Computed values

zinc-blende GaAs (F-43m), interstitial Ir, charge -1 / r2SCAN meta-GGA (remark: such values missed their lab check; one k-point can split like atoms by about 0.3 eV) / As 3d XPS binding energy shift from the pristine host (initial-state approximation, one atom 2.5 Å away from the defect center): -0.40 eV / initial-state As 3d core-level binding-energy shift relative to the perfect crystal, averaged over 2 atoms 2.6 Å from the defect center: -0.34 eV / arsenic 3d initial-state chemical shift in binding energy, referenced to the perfect lattice and averaged over the 2 atoms in the lower-valued of 2 distinct sets lying 3.6 Å from the centre of the defect: -0.30 eV / initial-state As 3d core-level binding energy shift relative to the pristine crystal for an atom 3.6 Å from the defect center (higher value of 2 inequivalent site types at that distance): -0.20 eV / As 3d XPS binding energy shift from the pristine host (initial-state approximation, one atom 3.7 Å away from the defect center): -0.76 eV / As 3d XPS binding energy shift from the pristine host (initial-state approximation, one atom 5.8 Å away from the defect center): -0.10 eV